Simulation summary

Ru(Me-amd)(CO) adsorbed on Al-terminated RuAl(100), Me-amd: N,N'-dimethylacetamidinate; rev-vdW-DF2; closest Ru(ads)–Al(surf) contact 2.36 Å; shortest Ru-Ru bond length at the adsorbate/surface interface 3.12 Å; closest N(ads)–Al(surf) contact 1.96 Å; closest C(ads)–Al(surf) contact 2.54 Å; closest O(ads)–Al(surf) contact 2.00 Å; longest Ru-N bond length in the adsorbate 2.36 Å